* Zn2Sn2As3P in C2, (110) surface: r2SCAN+rVV10 (remark: may be polar) surface formation energy 0.96 J/m2
* Al3AuHf2 in R-3m, (0001) surface plane: r²SCAN surface formation energy 1.87 J/m2
* silver phosphate (Ag3PO4) in P-43n, (211) surface plane: r²SCAN surface formation energy 0.56 J/m2
* Se2TeY2 in Pnma, (100) surface plane: r2SCAN+rVV10 surface formation energy 0.62 J/m2
* HgIn2Se3 in Pmma, (001) surface plane: r2SCAN+rVV10 surface formation energy 0.24 J/m2
* AgCdCuSe4Sn in I-4, (110) surface plane: r2SCAN+rVV10 surface formation energy 0.58 J/m2
* N5Rb3W2 in I4_1, (121) surface plane: r²SCAN (remark: perhaps lowered by a distortion) surface formation energy 0.88 J/m2
* Co3Ru4 in R-3m, (01-15) surface plane: r²SCAN surface formation energy 2.41 J/m2
* Ga8RhSc2 in P4/mmm, (101) surface plane: r²SCAN surface formation energy 1.16 J/m2
* Hf2TiSi2 in P4/mbm, (111) surface: GGA-PBEsol surface formation energy 2.36 J/m2
* Ba8F40Rh7Sb in P-1, (1-10) surface plane: r²SCAN surface formation energy 0.21 J/m2
* LaScSi3 in Cmcm, (131) surface plane: r2SCAN+rVV10 surface formation energy 1.04 J/m2
* CdMgSSe in Pna2_1, (120) surface plane: r²SCAN surface formation energy 0.46 J/m2
* molybdenum nickel boride (Mo2NiB2) in Immm, (011) surface plane, spin-restricted: GGA-PBEsol surface formation energy 3.66 J/m2
* RhTa3 in Pm-3n, (310) surface plane: r²SCAN surface formation energy 3.08 J/m2
* ordered Mg2In2.5Ga0.5 in P-1, (02-1) surface plane: r²SCAN surface formation energy 0.49 J/m2
* LiBi9Si6O26 in P3, (0001) surface: r²SCAN surface formation energy 0.69 J/m2
* Al2Cu4Ti3 in P-3m1, (11-20) surface plane: r²SCAN surface formation energy 1.85 J/m2
* Mn5Fe2 in C2/c, (201) surface: r²SCAN surface formation energy 1.92 J/m2
* AlGaO4Zn in Cmcm, (100) surface plane: r²SCAN (remark: may be polar) surface formation energy 2.85 J/m2
* Ca7Sc16Se32Sr in C2/m, (001) surface plane: r²SCAN (remark: may be polar) surface formation energy 0.59 J/m2
* GeSb31Si16Zn16 in C2, (20-1) surface plane: r²SCAN surface formation energy 0.72 J/m2
* Cu2SeSnTe2 in Imm2, (031) surface plane: r2SCAN+rVV10 surface formation energy 0.45 J/m2
* Au2Sb2Tl in C2/m, (310) surface plane: r2SCAN+rVV10 surface formation energy 0.66 J/m2